First-principles data

compound	case	theory	Nb–Nb separation [Å]	shortest d(Nb–Cl) [Å]
gaseous [NbCl5]2	name: niobium pentachloride dimer	ωB97X-D3(BJ)	3.930	2.245
gaseous [(NbCl5)2]⁺	doublet, cation of: niobium pentachloride dimer	ωB97X-D3(BJ)	3.869	2.212